crystal & case & method & remark & q_Hirshfeld (first reactant fragment) [e] \\
\hline
reactant complex of the gas-phase ligand exchange Mo(N(CH3)2)4 + Al(CH3)3 → Mo(N(CH3)2)3(CH3) + Al(N(CH3)2)(CH3)2 & spin-zero state & ωB97X-V & spin-contaminated & 0.28 \\